{"formula": "Mo", "sg": "Im-3m", "case": "H-S pair (interstitial H and S on Mo's site), 108-site supercell", "xc": "r2SCAN", "remark": "not checked against measurements; only an order of magnitude, with no vibrational entropy", "log10 of the equilibrium pairing constant (the pairs' concentration over the product of the lone atoms', all per host atom, in dilute solution at 100 °C)": 6.1, "log10 of the equilibrium pairing constant (the pairs' concentration over the product of the lone atoms', all per host atom, in dilute solution at 400 °C)": 3.3}